r2SCAN gives RaP2O6 (No. 162) (using the RaAs2O6 cell parameters) a G_Hill of 58.50 GPa, a Hill Young's modulus EH of 138.1 GPa, an elastic constant C11 of 202.7 GPa, an elastic constant C12 of 37.69 GPa and an elastic constant C13 of 11.52 GPa. MACE-MPA-0 (machine-learned potential) predicts that MgCdZn2O4 (No. 119) has a G_Hill of 60.06 GPa, a Hill Young's modulus EH of 158.7 GPa, an elastic constant C11 of 202.3 GPa, an elastic constant C12 of 106.5 GPa, an elastic constant C13 of 122.7 GPa and an elastic constant C33 of 233.5 GPa.